DFT results

| formula | symmetry | system | theory | result |
|---|---|---|---|---|
| monoclinic Ti2Nb3S4 | C2/m, monoclinic | - | GGA-PBEsol | volume per atom 16.4 Å3/atom |
| cubic MgCd3Te4 | P-43m, cubic | - | r2SCAN+rVV10 | volume per atom 34.3 Å3/atom |
| CaLu2HfSe6 | C2 | - | r²SCAN | mass density 6.35 g/cm³; energy above the lowest-energy combination of other phases 68 meV/atom; crystal binding energy relative to isolated atoms 5.14 eV atom⁻¹ |
| orthorhombic PtSnTe | Pbca, orthorhombic | - | r²SCAN | G-modulus 55 GPa; E 140 GPa |
| tetragonal CuInPb2 | P4/nmm, tetragonal | - | r²SCAN | net magnetization 0.00 μ_B/atom |
| cubic Laves phase GdAl2(210) | - | - | r²SCAN | specific surface energy 1.44 J m⁻² |
| tetragonal Sc6Ni3Zn2 | I4/mmm, tetragonal | - | r²SCAN | G-modulus 45 GPa; E 117 GPa |
| rhombohedral NdCuO3(10-14) | R-3c, rhombohedral | - | r²SCAN | work function 5.94 eV |
| Fe2TaAl | P4/mmm | - | HSE | calculated smallest direct gap 1.42 eV; calculated band gap with SOC 1.04 eV |
| trigonal Al2Cr4O9(01-12) | P-3c1, trigonal | - | r²SCAN | specific surface energy 1.71 J m⁻² |
| orthorhombic VSbO5 | P212121, orthorhombic | - | r²SCAN | G-modulus 34 GPa; E 86 GPa |
| cubic barium ruthenium trioxide | Pn-3, cubic | - | r²SCAN | incompressibility 136 GPa |
| cubic YMgCu4(211) | F-43m, cubic | - | r²SCAN | specific surface energy 1.51 J m⁻² |
| monoclinic Pd4Al3Sn | P21, monoclinic | - | GGA-PBEsol | volume per atom 15.2 Å3/atom |
| rhombohedral Zr6SiBr12(21-31) | R-3, rhombohedral | - | r2SCAN+rVV10 | specific surface energy 0.29 J m⁻² |
| orthorhombic iron monoboride(410) | Pnma, orthorhombic | - | r²SCAN | specific surface energy 2.11 J m⁻² |
| Hf13Mo3N16 | R3m | neutral N vacancy, N-rich | r²SCAN | E_f 1.84 eV |
| NH4AgAl2(NH3)F8 | P1 | - | r²SCAN | formation energy per atom -2.04 eV atom⁻¹ |
| monoclinic FeTaSb7(BF4)7F36(100) | Pm, monoclinic | - | r2SCAN+rVV10 | specific surface energy 0.12 J m⁻² |
| monoclinic bismuth tungsten oxide | C2/m, monoclinic | V_O× defect, μ_O at the O-rich limit | r²SCAN | E_f 3.80 eV |
| rhombohedral Cs3Sc8Hf4O8N8(0001) | R32, rhombohedral | - | r2SCAN+rVV10 | work function 2.27 eV |
| tetragonal Si2SeS3 | I41/acd, tetragonal | - | r²SCAN | formation energy per atom -0.69 eV atom⁻¹ |
| monoclinic Ni4Ge3As | Pm, monoclinic | - | GGA-PBEsol | formation energy per atom -0.35 eV atom⁻¹ |
| rhombohedral AlGeSe | R-3m, rhombohedral | carriers: holes | HSE | minimum effective mass of holes over all directions at the HSE06 level 0.18 m_e; density of states effective mass of holes calculated with the HSE06 hybrid functional 0.72 m_e; assured valence-band density of states effective mass at the HSE06 level 0.72 m_e; hole Fermi surface complexity factor (HSE06) 4.2; assured hole Fermi surface complexity factor (HSE06) 4.2; minimum vertical separation between the two highest valence bands near the VBM (HSE06) 0.18 eV |
| BaMo6O12 | R-3 | (0001) surface | r²SCAN | r²SCAN adsorption energy E_ads of molecularly adsorbed H2 -0.09 eV |
| orthorhombic BaY2ZnO5 | Pnma, orthorhombic | - | r2SCAN+rVV10 | net magnetization 0.00 μ_B/atom |
| hexagonal Ta3Nb4C7 | P63/m, hexagonal | - | r²SCAN | G-modulus 218 GPa; E 533 GPa |
| tetragonal TaMo7Ge16 | I4/mmm, tetragonal | - | r²SCAN | volume per atom 15.2 Å3/atom |
| Zn7In2Te9 | R3m | - | r²SCAN | formation energy per atom -0.52 eV atom⁻¹ |
| rhombohedral Pb4SF6 | R-3m, rhombohedral | - | r2SCAN+rVV10 | net magnetization 0.00 μ_B/atom |
| monoclinic Gd2MgHfO6 | P21/m, monoclinic | - | r2SCAN, with HSE06's ε∞ | wavenumber of the highest vibrational mode at the Brillouin zone center with TO–LO splitting 733 cm-1 |
| rhombohedral RbHfAsS | R3m, rhombohedral | - | r²SCAN | formation energy per atom -1.31 eV atom⁻¹ |